Simulation summary

1. amorphous InGaZnO4 (cooled at 3 K/ps), O atom (neighbours Zn at 1.88 Å (which has 4 O), Ga at 1.91 Å (5 O), In at 2.09 Å (6 O)), defect-free, quenched sample 3, 1 eV broadening, energy scale calibrated to ZnO's measured peak: r²SCAN with a full core hole (remark: such values missed their lab check; a learned potential made the glass) onset of the O K-edge absorption (where the cross-section reaches 0.25 Mb) 531.87 eV, centroid of the O K-edge absorption (over 528 to 548 eV) 538.57 eV, peak energy of the O K-edge absorption (1st of 2 peaks) 534.0 eV, peak energy of the O K-edge absorption (2nd of 2 peaks) 536.5 eV